Calculated properties

* AlBNSb (P3m1): SevenNet-0 (machine-learned potential) lowest Γ-point phonon frequency excluding acoustic modes (imaginary reported as negative) 115.9 cm⁻¹
* Pt3Rb2S4 (No. 69): HSEsol calculated minimum direct energy gap 2.534 eV